Simulation summary

According to LDA, WTiSe2Te2 (P3m1) has a calculated electronic band gap of 0.0 eV. At the HSE06 level, hexagonal InGaO3 (P63/mmc) shows a calculated electronic band gap of 3.2 eV. As measured, InGaO3 (β-Ga2O3 type, C2/m) has a band gap of 3.3 eV (approximate). At the HSE06@PBE level, KAuS5 (Ibam) (+2.4% shear strain between [010] and [001]) shows a calculated electronic band gap of 2.6 eV. According to GW (G0W0 from PBE), GaAl2Sb3 (Imm2) has a calculated electronic band gap of 1.4 eV.